Simulation summary

Compound, Symmetry, System, Method, Remark, Result
cubic Cu2O, Pn-3m, substitutional magnesium on the copper site paired with substitutional nitrogen on the oxygen site (Mg_Cu–N_O), hybrid DFT (HSE06), Mg_Cu–N_O(0) has rearranged away from the named sites; the host may rearrange around Mg_Cu(-1), binding energy E_b for Fermi level at the conduction band minimum (positive = bound) 0.43 eV
wurtzite GaN, P63mc, B on Ga's site next to interstitial Li, hybrid DFT (HSE06), -, binding energy E_b for Fermi level at the valence band maximum (positive = bound) 0.17 eV; binding energy E_b for Fermi level in the middle of the gap (positive = bound) 0.21 eV; binding energy E_b for Fermi level at the conduction band minimum (positive = bound) 0.21 eV; binding energy E_b for neutral pair from neutral constituents (positive = bound) 0.21 eV
rhombohedral LaAlO3, -, vacant aluminum site paired with a vacant oxygen site (Va_Al–Va_O), DFT (r2SCAN), the host may rearrange around v_Al–v_O(+1); the host may rearrange around v_Al(-1), binding energy E_b for (Va_Al-Va_O)^• formed from Va_Al′ + Va_O^•• (positive = bound) 1.72 eV
monoclinic ZrO2, P21/c, substitutional germanium on the zirconium site paired with substitutional nitrogen on the oxygen site (Ge_Zr–N_O), PBE0, -, binding energy E_b for (Ge_Zr-N_O)^•••• formed from Ge_Zr^× + N_O^•••• (positive = bound) 1.67 eV; binding energy E_b for (Ge_Zr-N_O)^• formed from Ge_Zr^× + N_O^• (positive = bound) 1.30 eV; binding energy E_b for (Ge_Zr-N_O)′ formed from Ge_Zr^× + N_O′ (positive = bound) 0.42 eV; binding energy E_b for (Ge_Zr-N_O)′′′ formed from Ge_Zr′′ + N_O′ (positive = bound) -0.60 eV
diamond cubic Si, Fd-3m, C on Si's site next to Ga on Si's site, hybrid DFT (HSE06), -, binding energy E_b for (C_Si-Ga_Si)′ formed from C_Si^× + Ga_Si′ (positive = bound) 0.36 eV
A-La2O3, -, substitutional zirconium on the lanthanum site paired with hydrogen at an interstitial site (Zr_La–H_i), DFT (r2SCAN), -, binding energy E_b for (Zr_La-H_i)^•• formed from Zr_La^• + H_i^• (positive = bound) 0.38 eV; binding energy E_b for (Zr_La-H_i)^× formed from Zr_La^• + H_i′ (positive = bound) 0.30 eV; binding energy E_b for (Zr_La-H_i)′′ formed from Zr_La′ + H_i′ (positive = bound) 0.20 eV
β-Ga2O3, -, substitutional chlorine on the oxygen site paired with substitutional chlorine on the oxygen site (Cl_O–Cl_O), hybrid DFT (HSE06), -, binding energy E_b for Fermi level at the host's own trapped hole's level (positive = bound) -0.33 eV; binding energy E_b for Fermi level in the middle of the gap (positive = bound) -0.33 eV; binding energy E_b for Fermi level at the conduction band minimum (positive = bound) -0.33 eV; binding energy E_b for neutral pair from neutral constituents (positive = bound) -0.33 eV
monoclinic InGaZnO4, P2/m, "substitutional aluminum on the gallium site paired with substitutional tin on the gallium site (Al_Ga–Sn_Ga), long-range-ordered alloy", DFT (r2SCAN), -, binding energy E_b for (Al_Ga-Sn_Ga)^• formed from Al_Ga^× + Sn_Ga^• (positive = bound) 0.02 eV
α-quartz SiO2, P3221, substitutional magnesium on the silicon site paired with substitutional nitrogen on the oxygen site (Mg_Si–N_O), DFT (r2SCAN), Mg_Si–N_O can rearrange into a lower defect; the host may rearrange around Mg_Si(+1); a lower state of Mg_Si(+1) may be missing, binding energy E_b for (Mg_Si-N_O)^•• formed from Mg_Si^• + N_O^• (positive = bound) 4.23 eV
zinc-blende AlAs, F-43m, O on As's site next to O on As's site, hybrid DFT (HSE06), the host may rearrange around O_As–O_As(-2), binding energy E_b for Fermi level at the conduction band minimum (positive = bound) 0.45 eV
monoclinic HfO2, P21/c, substitutional silicon on the hafnium site paired with fluorine at an interstitial site (Si_Hf–F_i), hybrid DFT (HSE06), some electrons of Si_Hf–F_i(-3) may be the host's own; Si_Hf–F_i can rearrange into a lower defect; some electrons of Si_Hf(-2) may be the host's own; F_i can rearrange into a lower defect, binding energy E_b for (Si_Hf-F_i)′′′ formed from Si_Hf′′ + F_i′ (positive = bound) 0.07 eV
monoclinic HfZrO4, Pc, "substitutional aluminum on the zirconium site paired with substitutional scandium on the hafnium site (Al_Zr–Sc_Hf), long-range-ordered alloy", hybrid DFT (HSE06), Al_Zr–Sc_Hf can rearrange into a lower defect, binding energy E_b for (Al_Zr-Sc_Hf)′′ formed from Al_Zr′ + Sc_Hf′ (positive = bound) -0.07 eV